DFT-r2SCAN run on ScCoSi (Pnma) finished: surface energy γ of the lowest-energy face in its most stable termination = 1.58 J/m^2, Φ (lowest-energy face, lowest-energy termination) = 3.35 eV
r2SCAN+rVV10 run on PdTe5 (P2/m) finished: surface energy γ of the lowest-energy face in its most stable termination = 0.27 J/m^2, Φ (lowest-energy face, lowest-energy termination) = 4.59 eV
r2SCAN+rVV10 run on Bi2Zr (Pnnm) finished: surface energy γ of the lowest-energy face in its most stable termination = 0.57 J/m^2
r2SCAN+rVV10 run on Y5PS4 (I4/m) finished: surface energy γ of the lowest-energy face in its most stable termination = 0.91 J/m^2, Φ (lowest-energy face, lowest-energy termination) = 2.36 eV
DFT-r2SCAN run on Pd6Te (R-3m) finished: surface energy γ of the lowest-energy face in its most stable termination = 0.31 J/m^2, Φ (lowest-energy face, lowest-energy termination) = 4.55 eV
DFT-r2SCAN run on C2SiV3 (P63/mmc) finished: surface energy γ of the lowest-energy face in its most stable termination = 1.72 J/m^2, Φ (lowest-energy face, lowest-energy termination) = 4.17 eV
DFT-r2SCAN run on Al13La16 (P-62m) finished: surface energy γ of the lowest-energy face in its most stable termination = 0.75 J/m^2
DFT-r2SCAN run on SrHf3N4 (P63/mmc) finished: surface energy γ of the lowest-energy face in its most stable termination = 1.10 J/m^2, Φ (lowest-energy face, lowest-energy termination) = 3.25 eV
r2SCAN+rVV10 run on GaSb3SnZn (Imm2) finished: surface energy γ of the lowest-energy face in its most stable termination = 0.58 J/m^2, Φ (lowest-energy face, lowest-energy termination) = 4.88 eV
DFT-r2SCAN run on AlB2-type B2Ti (P6/mmm) finished: surface energy γ of the lowest-energy face in its most stable termination = 3.24 J/m^2, Φ (lowest-energy face, lowest-energy termination) = 4.53 eV
DFT-r2SCAN run on Al5Mn3 (I4/mmm) finished: surface energy γ of the lowest-energy face in its most stable termination = 1.10 J/m^2, Φ (lowest-energy face, lowest-energy termination) = 4.33 eV
DFT-r2SCAN run on C2TaZr2 (C2/c) finished: surface energy γ of the lowest-energy face in its most stable termination = 1.99 J/m^2, Φ (lowest-energy face, lowest-energy termination) = 3.51 eV
optB86b-vdW run on rock-salt TiN (Fm-3m) finished: surface energy γ of the lowest-energy face in its most stable termination = 1.72 J/m^2, Φ (lowest-energy face, lowest-energy termination) = 3.12 eV
DFT-PBEsol run on AlCe3N (Pm-3m) finished: surface energy γ of the lowest-energy face in its most stable termination = 1.04 J/m^2, Φ (lowest-energy face, lowest-energy termination) = 2.69 eV
DFT-r2SCAN run on LaGe (Cmcm) finished: surface energy γ of the lowest-energy face in its most stable termination = 0.77 J/m^2
r2SCAN+rVV10 run on TaTe4 (P4/mcc) finished: surface energy γ of the lowest-energy face in its most stable termination = 0.24 J/m^2, Φ (lowest-energy face, lowest-energy termination) = 4.90 eV